DFT results

## Ia-3 Gd2O3(110) on P-43m Cu3NbSe4(110)
r2SCAN+rVV10 results
work of separation: 1.01 J/m²
shortest distance across: 1.85 Å
interface dipole: -1.06 eV

## cubic NaBr(100)/cubic RuSe2(100) interface
r2SCAN+rVV10 results
work of separation: 0.534 J/m²
shortest distance across: 2.88 Å
interface dipole: -0.889 eV

## Fm-3m NbN(100) on Pm-3m NiAl(110)
r2SCAN+rVV10 results
work of separation: 1.91 J/m²
shortest distance across: 1.94 Å
contact potential: -1.79 eV

## B3 BeTe(100)/orthorhombic GeF2(100) interface
r2SCAN+rVV10 results
work of separation: 0.857 J/m²
shortest distance across: 1.50 Å
interface dipole: 1.25 eV

## cubic perovskite RbCaF3(100)/tetragonal SnO(001) interface
r2SCAN+rVV10 results
work of separation: 0.226 J/m²
shortest distance across: 3.28 Å
interface dipole: -0.299 eV

## R-3m SrSn2As2(0001) on P63mc AlN(11-20)
r2SCAN+rVV10 results
remark: this method failed a lab check: work of separation
work of separation: 0.651 J/m²

## C2/c Pd5B2(100) on P63mc ZnO(11-20)
r2SCAN+rVV10 results
remark: this method failed a lab check: work of separation
work of separation: 1.67 J/m²

## Pm-3m Ba3SnO(100) on Fd-3m TiW(111) [bcc (111)], fit 3
r2SCAN+rVV10 results
work of separation: 1.90 J/m²
shortest distance across: 1.93 Å
contact potential: -0.623 eV

## Fm-3m Co(110) on Fm-3m MgO(100), fit 2
r2SCAN+rVV10 results
remark: this method failed a lab check: work of separation
work of separation: 0.885 J/m²

## rhombohedral Y2C(0001)/hexagonal Be(0001) interface
r2SCAN+rVV10 results
work of separation: 3.17 J/m²
shortest distance across: 2.73 Å
contact potential: -1.48 eV

## hexagonal Co(0001)/cubic PbF2(111) interface
r2SCAN+rVV10 results
remark: this method failed a lab check: work of separation
work of separation: 0.894 J/m²

## Fm-3m KF(100) on I41/a CaWO4(001)
r2SCAN+rVV10 results
work of separation: 0.606 J/m²
shortest distance across: 2.32 Å
interface dipole: -2.02 eV